crystal	space group	theory	result
tetragonal LaSc2Ga3	#123	WC	D(E) averaged from about 0.2 eV below to about 0.2 eV above EF 0.521 states/eV per atom
Co4MnNi3B4	Amm2	r²SCAN	formation energy from the elements -0.3 eV per atom
monoclinic ZrPd4Pt4	#8	HSE03	calculated bandgap 0.0 eV
trigonal InAl2PBi2	#156	r²SCAN	atomic volume 30 Å³/atom